Simulation summary

Crystal & Symmetry & Method & Total energy with respect to the R3c structure [meV/atom] \\
\hline
orthorhombic TaLiO$_3$ & Cmcm, no. 63 & PBEsol & 190.2 \\